With RPBE ΔSCF on r²SCAN+rVV10 geometries, we obtain for a Ru atom (bonded to 7 C, and to 3 Ru of the surface) of intact adsorbed tricarbonyl(2,3-dimethylbutadiene)ruthenium on Ru(0001)-(2×2) with 0.25 ML of O in hcp sites (coverage 0.99 per nm²) (remark: its lab check passed, but had no case like this; at best metastable, as a reacted form is lower; less sure for a transition metal in a compound) a core-level Ru 3d5/2 binding energy (from the Fermi level, calibrated to one measured line) of 280.70 eV and a core-level Ru 3d5/2 binding-energy shift (relative to the substrate's own line) of 0.70 eV.